{"compound": "O vacancy in the vicinity of the a-SiO2/a-Al2O3 interface", "system": "interface 2, depth 2.1 Å into a-Al2O3, 3 aluminum neighbors", "method": "hybrid DFT (HSE06)", "remark": "one site in one model; includes a wider rearrangement of the stack; not converged with the cell's size; a lower structure may be missing; this method missed its lab check", "U_eff (q = +1) [eV]": -1.23}
{"compound": "N on O's site in amorphous InGaZnO4 of low density (5.53 g/cm³)", "system": "at an O site originally bonded to Ga at 1.87 Å, In at 2.11 Å, In at 2.24 Å, In at 2.42 Å", "method": "HSE06 (relaxed in HSE06)", "remark": "a learned potential made the glass; not checked against measurements, and a related check on crystals missed; one site in one model; includes a lasting rearrangement of the glass", "effective electron correlation energy (U) [eV]": -0.90}
{"compound": "(O2)_i in a-GaZnO (Ga:Zn = 1:1)", "system": "site bordering a void, geometry at charge 0: spin-triplet O2, both O atoms without metal bonds", "method": "DFT (r2SCAN)", "remark": "a learned potential made the glass; not checked against measurements, and a related check on crystals missed; one site in one model", "effective electron correlation energy (U) [eV]": 0.32}
{"compound": "O-site N in amorphous In-Ga mixed oxide ([In]:[Ga] = 2:1)", "system": "on a fourfold-coordinated O site with In neighbors at 2.12, 2.15, 2.24 and 2.26 Å in the defect-free host", "method": "DD-PBE0", "remark": "a learned potential made the glass; not checked against measurements, and a related check on crystals missed; a single hole may be bound too weakly; one site in one model", "effective electron correlation energy (U) [eV]": -0.50}
{"compound": "O-site N in amorphous In-Ga mixed oxide ([In]:[Ga] = 1:1)", "system": "mean across sites", "method": "HISS", "remark": "a learned potential made the glass; not checked against measurements, and a related check on crystals missed; a single hole may be bound too weakly", "effective electron correlation energy (U) [eV]": 0.08}
{"compound": "interstitial hydrogen close to the interface of SiO2 with the (1-100) face of 4H-SiC", "system": "within amorphous SiO2, 1.8 Å off interface 1, attached to 1 O in charge state q = +1, to 1 O in charge state q = -1", "method": "hybrid DFT (HSE06)", "remark": "one site in one model; the H stays a proton, with its electrons on the stack's own atoms; this method missed its lab check", "U_eff (q = 0) [eV]": 0.02}
{"compound": "Si dangling bond (O_3≡Si•) near the nitrided SiO2/Si(001) interface", "system": "z = 5.9 Å into amorphous SiO2, with z = 0 at interface 1", "method": "HISS", "remark": "one site in one model; the same calculation in HSE06 missed its lab check", "U_eff (q = 0) [eV]": 1.86}
{"compound": "interstitial H near the interface of monoclinic HfO2(001) on amorphous SiO2", "system": "0.5 Å into the amorphous SiO2 from interface 1, bonded to 1 O at charge +1, bonded to 2 Hf at charge -1", "method": "DFT (r2SCAN)", "remark": "one site in one model; the H stays a proton, with its electrons on the stack's own atoms; its depth differs with its charge; the same calculation in HSE06 missed its lab check", "U_eff (q = 0) [eV]": -3.43}
{"compound": "O-site N in amorphous In-Zn mixed oxide ([In]:[Zn] = 1:2)", "system": "at an O position whose bonds measured 1.95 and 2.03 Å to Zn and 2.12 and 2.51 Å to In before the defect was created", "method": "DD-PBE0", "remark": "a learned potential made the glass; not checked against measurements, and a related check on crystals missed; a single hole may be bound too weakly; one site in one model; includes a lasting rearrangement of the glass", "effective electron correlation energy (U) [eV]": 0.16}
{"compound": "Ga on As's site near the interface of pseudomorphic Al0.25Ga0.75As on GaAs(001)", "system": "Al0.25Ga0.75As side of interface 1, d = 4.9 Å, NN = 1 Al + 3 Ga", "method": "HISS", "remark": "one site in one model; not converged with the cell's size; the same calculation in HSE06 missed its lab check", "U_eff (q = +1) [eV]": 0.15}
{"compound": "oxygen interstitial defect in amorphous In-Ga-Zn oxide of metal composition In:Ga:Zn = 3:2:1", "system": "at a site where it rests at charge 0 as a peroxide ion, with O bonded to Ga at 1.91 Å, In at 2.16 Å, and O bonded to Zn at 1.98 Å, Ga at 2.01 Å", "method": "hybrid DFT (HSE06)", "remark": "a learned potential made the glass; not checked against measurements, and a related check on crystals missed; a single hole may be bound too weakly; one site in one model", "effective electron correlation energy (U) [eV]": -1.04}
{"compound": "O interstitial near the amorphous HfO2/amorphous In3GaZn2O8 interface", "system": "5.8 Å into the amorphous In3GaZn2O8 from interface 2, bonded to 1 O at charge +2, bonded to 1 Ga + 2 In + 1 Zn at charge -2", "method": "hybrid DFT (HSE06)", "remark": "one site in one model; includes a wider rearrangement of the stack; the defect moves or rebonds away from this site; not converged with the cell's size; this method missed its lab check", "U_eff (q = +1) [eV]": -0.86}
{"compound": "N_O defect in amorphous Ga2O3", "system": "at the position of a host O atom formerly bound to Ga (1.81 Å), Ga (1.87 Å) and Ga (1.92 Å)", "method": "HSE06 (relaxed in HSE06)", "remark": "a learned potential made the glass; not checked against measurements, and a related check on crystals missed; one site in one model", "effective electron correlation energy (U) [eV]": -0.06}
{"compound": "an N vacancy near the interface of Si3N4 on the polar faces of Al0.25Ga0.75N", "system": "2.3 Å into the amorphous Si3N4 from interface 2, the N face, (000-1), of Al0.25Ga0.75N against Si3N4, at a site bonded to 3 Si", "method": "hybrid DFT (HSE06)", "remark": "one site in one model; a nearby site is lower; a lower state of another sort isn't counted; the defect moves or rebonds away from this site; not converged with the cell's size; this method missed its lab check", "U_eff (q = 0) [eV]": -0.71, "U_eff (q = -1) [eV]": 3.17}
{"compound": "N_O in amorphous In-Ga-Zn-O (In:Ga:Zn = 5:1:3)", "system": "oxygen site, original nearest neighbors: Ga 1.88 Å, In 2.16 Å, In 2.18 Å, In 2.23 Å", "method": "HISS", "remark": "a learned potential made the glass; not checked against measurements, and a related check on crystals missed; a single hole may be bound too weakly; one site in one model", "effective electron correlation energy (U) [eV]": 0.00}
{"compound": "O vacancy near the Al2O3/4H-SiC(0001) interface", "system": "4H-SiC(000-1)/a-Al2O3, C face, interface 2, 3.1 Å into a-Al2O3, site coordinated by 3 Al", "method": "HISS", "remark": "one site in one model; a nearby site is lower; a lower state of another sort isn't counted; a lower structure may be missing; the same calculation in HSE06 missed its lab check", "U_eff (q = +1) [eV]": 0.62}